First-principles data

crystal	space group	case	theory	remark	result
nonpolar o-phase (Pbcn) ZrO2 (001) film with 2 layers of metal ions and vacuum on both sides	-	5.0 x 5.6 x 5.2 Å reference cell for hkl, uncovered surfaces	one-shot HSE06 on r²SCAN+rVV10 orbitals and geometries	not checked against measurements; the Pbcn crystal isn't quite a minimum; the film left that phase as it relaxed, and what it became depends on the search	excess energy per surface area (mean of both faces, relative to the crystal) 1.131 J/m²; energy relative to the bulk monoclinic (P21/c) phase 1105.0 meV per cation
amorphous InGaZnO4 with 6.9 OH groups/nm²	-	surface O atom (bonded to 2 Zn, and to Hf of the adsorbate; accepting an H bond from O; 1.7 Å below the adsorbate-free surface's top heavy atom) beside intact adsorbed HfCl4, adsorption density 0.86 nm⁻²	r²SCAN on r²SCAN+rVV10 geometries	one small patch, and a learned potential made the glass; the surface is metastable, as it has a lower form; a bond of the surface opens	Bader charge of O (ground state) -1.26 e; Bader charge of O (with the core hole, counting its charge) -0.79 e
LuNiPb	P-62m	r2SCAN structure	r²SCAN with spin–orbit coupling + Boltzmann transport with a constant mean free path	not checked against measurements	transverse orbital magnetoresistance Δρ/ρ (averaged over three axes, with field times mean free path at 100 T nm) 0.93 %; transverse orbital magnetoresistance Δρ/ρ (averaged over three axes, with field times mean free path at 1000 T nm) 35 %; longitudinal orbital magnetoresistance Δρ/ρ (averaged over three axes, with field times mean free path at 100 T nm) 0.31 %; longitudinal orbital magnetoresistance Δρ/ρ (averaged over three axes, with field times mean free path at 1000 T nm) 14 %
α-cristobalite SiO2(101) surface with 4.9 single silanol groups per nm²	-	N atom (in a molecule with no bond to the surface; bonded to 2 C and Si; accepting an H bond from O) of intact adsorbed SiH(NMe2)3, adsorption density 0.61 nm⁻²	r²SCAN ΔSCF on r²SCAN+rVV10 geometries	its lab check passed, but had no case like this	core-level N 1s binding energy (from the vacuum level of the adsorbate-free surface, calibrated to one measured line) 404.11 eV
pristine surface of amorphous Al2O3	-	Al atom (in C2H6Al; bonded to 2 C, and to 2 O of the surface) of reacted AlMe2Cl (split into C2H6Al (on Al and O) and Cl (on Al)), adsorption density 0.90 nm⁻²	PBEsol ΔSCF on r²SCAN+rVV10 geometries	not checked against measurements; one small patch, and a learned potential made the glass; other products may be lower	core-level Al 2p3/2 binding-energy shift (relative to Al bonded to 2 C and Cl in gaseous AlMe2Cl) -0.51 eV
Ag at the bcc Mo Σ13 (510)[001] symmetric tilt boundary	-	solute coverage of one atom per 0.76 nm²	RPBE	the same calculation in r2SCAN missed its lab check	segregation energy from a substitutional site in bulk Mo (negative if bound) (most stable site) -1.18 eV
amorphous hydrogenated silicon carbonitride (a-SiCN:H) containing 21 at.% hydrogen (Si46N32C26H28 model)	-	reaction Si-N + NH3 → Si-NH2 + H-N of one molecule with one Si-N bond, single representative site, d(Si–N) = 1.86 Å, attacked Si coordination: 2 N + 2 C, leaving N coordination: 3 Si, ∠Si–N–Si = 117° and 128° to the breaking bond	r²SCAN on r²SCAN+rVV10 geometries	barely checked against measurements; the glass is a bond-switching model; other bonds change too; this glass's gap and easiest reactions may be those of defects; probably about 0.2 eV too low, to judge by coupled cluster on molecules; a higher saddle may lie on the way	activation barrier (from the molecule's lowest state beside the bond) 3.15 eV
gas-phase dissociative ionization e⁻ + In(SiMe3)Cl2 → In(SiMe3)Cl + Cl⁺ + 2 e⁻	-	-	B2GP-PLYP-D3(BJ)//ωB97X-D3(BJ)	not checked against measurements	thermochemical threshold energy at 0 K 16.78 eV
clean (0001) surface of ruthenium	-	reaction Hf(MeCp)2Me(OMe) → C14H19HfO* + H* (by C-H scission; Hf(MeCp)2Me(OMe) = methoxo(methyl)bis(methylcyclopentadienyl)hafnium) at a full inhibitor layer of aniline (bound by aniline → C6H6N* + ½ H2; 1.9 per nm²), less one molecule per cell,, A = 1.57 nm², P = 10 Pa	transition-state theory on rev-vdW-DF2//r²SCAN+rVV10	not checked against measurements; an unconfirmed saddle; assumes that the H is carried off; other bonds change too; with estimated vibrations	log10 of the net rate per site in s⁻¹, ignoring competing reactions (150 °C) 4.1; log10 of the net rate per site in s⁻¹, ignoring competing reactions (250 °C) 4.1; log10 of the net rate per site in s⁻¹, ignoring competing reactions (350 °C) 4.0
Si	-	pair made of substitutional Au and substitutional N, charge -1, spin 1/2, about Cs symmetry, nucleus: Si with 3 Si at 2.31 to 2.35 Å and 1 Au at 2.38 Å, 2.38 Å from the atom with the most spin, mean of 2 alike	r²SCAN on HSE06 geometries	-	net spin on the atom (in its Voronoi cell) 0.181 electrons
a-InGaZnO (In:Ga:Zn = 5:1:3)	-	O atom (neighbours Zn at 2.04 Å (which has 4 O), Zn at 2.05 Å (4 O), In at 2.11 Å (5 O), In at 2.16 Å (5 O); 2.51 Å from the defect) at an O vacancy holding two H (charge 0; as two H on metals; the missing O was bonded to 3 In and 1 Zn; nearest metals In at 2.0 Å, In at 2.5 Å, Zn at 2.5 Å, In at 2.7 Å and In at 2.8 Å)	LAK on r²SCAN geometries	such values missed their lab check; a learned potential made the glass; includes a lasting rearrangement of the glass	quadrupole coupling C_Q of ¹⁷O 1.92 MHz; field-gradient asymmetry η 0.23
monoclinic HfO2	-	oxygen divacancy, charge -3, spin 1/2, on the O site with 4 Hf at a mean 2.20 Å and the O site with 4 Hf at a mean 2.20 Å, about Ci symmetry, nucleus: Hf with 7 O at 2.06 to 2.26 Å, 3.37 Å from the atom with the most spin, mean of 2 alike	DD-PBE0 on HSE06 geometries	hardly checked against measurements for such a metal; the orbital term is left out, and may be large; the isotropic part lacks core polarization	isotropic ¹⁷⁷Hf hyperfine coupling a 11.4 MHz; axial ¹⁷⁷Hf hyperfine coupling b (A∥ = a + 2b) -0.18 MHz
β-N4Si3	-	substitutional Ge on the Si site, q = -2, Ge relaxed off-site to a vacancy–interstitial-like geometry, no electron–phonon scattering, defect density 1e20 cm⁻³	HSE06 (partly with r²SCAN force constants) + T-matrix and Boltzmann transport	the same calculation in r2SCAN missed its lab check on dopants that give free carriers; the defect's scattering is probably a little low; may not be converged in the phonon mesh; this method makes the pure crystal's conductivity far too high	lattice thermal conductivity at 300 K (perpendicular to c) 63.3 W/(m K); lattice thermal conductivity at 300 K (along c) 109 W/(m K)
V_O in a-In-Ga-Zn-O (In:Ga:Zn = 10:1:1)	-	structure 5, 177 atoms per cell	r2SCAN	a learned potential made the glass; not checked against measurements	mean energy over all O sites, relative to the most stable form found (charge +2, each only locally relaxed) 1.41 eV; standard deviation of the energy over all O sites (charge +2, each only locally relaxed) 0.58 eV
gaseous MoH2F3	-	name: trifluorodihydridomolybdenum	ωB97M-V//ωB97X-D3(BJ)	not checked against measurements	vertical ionization energy 9.78 eV; adiabatic ionization energy (the cation is rearranged) 8.77 eV; vertical electron affinity 1.05 eV; adiabatic electron affinity 2.22 eV; anion vertical detachment energy 3.52 eV
C2H5(a) → CH3CH(a) + H(a) on CoSi(100)-Co/Si	-	-	harmonic transition-state theory on RPBE//rev-vdW-DF2	-	log10 of the forward rate constant in s⁻¹ (200 °C) 8.1; log10 of the forward rate constant in s⁻¹ (300 °C) 9.0; log10 of the forward rate constant in s⁻¹ (400 °C) 9.6; log10 of the backward rate constant in s⁻¹ (300 °C, per site at unit coverages) 12.7
TiN(100) slab, initially bare, with O surface coverage of 11.2 atoms per square nanometre	-	removal of one surface atom as NO(g), 0.71 nm² slab cell	r²SCAN+rVV10	not checked against measurements; a rebuilt layer, which a real surface needn't reach; an upper bound; the slab may be too thin	removal energy (at the easiest site found, with any ligands taken from the surface) 5.98 eV
splitting of adsorbed SiH2F2 into adsorbed SiHF2 and one hydrogen adatom on the silicon-terminated (10-11) plane of hexagonal MoSi2	-	-	optB88-vdW//rev-vdW-DF2	not checked against measurements; the surface itself rearranges; a pose with a barely broken bond is lower	reaction energy (each species adsorbed separately) -0.60 eV
H elimination from adsorbed cyclo[CH2CH2CH2CH2CHCH] to adsorbed cyclo[CH2CH2CH2CHCHCH] plus adsorbed H on the Al-terminated RuAl(100) surface	-	-	harmonic transition-state theory on optB88-vdW//rev-vdW-DF2	the same calculation in rev-vdW-DF2 missed its lab check on barriers	log10 of the forward rate constant in s⁻¹ (200 °C) 6.1; log10 of the forward rate constant in s⁻¹ (300 °C) 7.3; log10 of the forward rate constant in s⁻¹ (400 °C) 8.2; log10 of the backward rate constant in s⁻¹ (300 °C, per site at unit coverages) 5.2; log10 of the reaction probability per collision from the gas (300 °C) -1.9
the gas-phase reaction GeH2(OMe2) → GeH2 + Me2O	-	-	PBE0-D3(BJ)	-	Ge-O distance to the leaving ligand in the reactant 2.166 Å; total Wiberg-Mayer bond order to the leaving ligand 0.37; relaxed force constant of the bond that breaks 66 N/m; Bader charge on the leaving ligand in the reactant 0.05 e; electronic dissociation energy to unrelaxed fragments 82 kJ/mol
bare Cu(111)	-	ordered monolayer of the thiol C12H26S (R-SH → RS* + ½ H2, R = dodecyl)	optB88-vdW on rev-vdW-DF2 geometries	this kind of calculation missed its lab check; without the metal adatoms that real thiolates bind	packing density with the lowest energy per molecule (out of 3.64, 4.55 and 5.21) 3.64 molecules/nm²
polar orthorhombic (Pca21) HfO2 with N on 3.12% of the anion sites and compensating vacancies on 1.56% of the O sites	-	stress-free Hf32O61N2 cell, monodomain, 1 = long axis, 3 = polarization direction with fluorite as the nonpolar reference	r²SCAN+rVV10	-	clamped-ion piezoelectric constant e33 0.59 C/m²; internal-strain part of the piezoelectric constant e33 -1.69 C/m²; clamped-ion elastic constant C33 456 GPa
non-crystalline Ga-Zn oxide of metal composition Ga:Zn = 1:1	-	Ga atom (bonded to 5 O at 1.90 to 2.03 Å), quenched sample no. 1, free of defects	r²SCAN with semicore states	such values missed their lab check; a learned potential made the glass	quadrupole coupling C_Q of ⁷¹Ga 8.1 MHz
Mg and Si co-doped wurtzite GaN (8.33% and 8.33% of cation sites, respectively)	-	fully relaxed Ga40Mg4Si4N48 supercell, one special quasi-random structure	r²SCAN+rVV10	-	mean Born effective charge of N (perpendicular to c) -2.61 e; mean Born effective charge of N (along c) -2.74 e
(La, Ta)-codoped t-ZrO2 (P42/nmc) with dopants on 6.25% and 6.25% of cation sites, respectively	-	epitaxial constraint: polar phase (001), biaxial strain -2%, orientation of lowest energy for this phase, 1 SQS, Zr28La2Ta2O64	r²SCAN+rVV10	-	mean Bader charge of La 2.15 e; mean Bader charge of Zr 2.69 e; mean Bader charge of Ta 2.99 e; mean Bader charge of O -1.34 e
Bi3CuZr5	P63/mcm	DFT-r2SCAN optimised crystal structure	r²SCAN with spin–orbit coupling + Boltzmann transport with a constant mean free path	the same calculation in r2SCAN missed its lab check; so anisotropic that a polycrystal's value can lie far from the mean	ordinary weak-field Hall coefficient at 295 K (negative if electron-like) (field along a) 2.79 ×10⁻¹⁰ m³/C; ordinary weak-field Hall coefficient at 295 K (negative if electron-like) (field along c) -9.59 ×10⁻¹⁰ m³/C; ordinary weak-field Hall coefficient at 295 K (negative if electron-like) (averaged over directions) -1.34 ×10⁻¹⁰ m³/C
atomic F adsorbed on Al-terminated Al3Ti(110)	-	-	rev-vdW-DF2	this method missed its lab check	adsorption energy (negative if bound) -5.39 eV; formation energy (against HF(g) and H2(g)) -1.50 eV
gas-phase reaction Pt(CO)3 → Pt(CO)2 + CO	-	-	r²SCAN-D4//PBE0-D3(BJ)	not checked against measurements	bond dissociation enthalpy at 298 K 110.9 kJ/mol
Co(C2H5)Cl* → CoCl* + C2H5* on Co(0001)	-	-	rev-vdW-DF2	this method puts whole depositions too far uphill	reaction energy (each species adsorbed separately) 0.18 eV
(-201)-oriented freestanding β-Ga2O3 (C2/m) film 6 cation layers thick	-	indexed with a = 12.2 Å, b = 3.0 Å, c = 5.8 Å, (2×1) slab, each surface with 1 adsorbed NH3 per 45 Å²	r²SCAN+rVV10	not checked against measurements; sensitive to the arrangement of H	spacing between cation layers 1 and 2 (counted from the face with the higher vacuum level) 1.910 Å; spacing between cation layers 2 and 3 (counted from the face with the higher vacuum level) 2.866 Å; spacing between cation layers 3 and 4 (counted from the face with the higher vacuum level) 1.824 Å; spacing between cation layers 4 and 5 (counted from the face with the higher vacuum level) 2.866 Å; spacing between cation layers 5 and 6 (counted from the face with the higher vacuum level) 1.902 Å
H-covered Si(001)-2×1	-	neutral N atom on Si's site, 2.36 nm² cell	HSE06-D3(BJ)//r²SCAN+rVV10	r2SCAN+rVV10 missed its lab check; includes a rearrangement of the surface; the dopant has lost some of that site's bonds	segregation energy from the ninth atomic layer to the second atomic layer (negative if favourable) -0.95 eV
polar orthorhombic (Pca2_1) Hf0.5Zr0.5O2, Al on 6.25% of cation sites, Ce on 3.12% of cation sites, compensating O vacancies on 1.56% of O sites	-	zero stress, single Zr15Hf14Al2CeO63 SQS, single domain, axis 1 ∥ long axis, axis 3 ∥ P (fluorite reference)	HSE06	not checked against measurements	elastic constant C44 83 GPa; elastic constant C55 60 GPa; elastic constant C66 105 GPa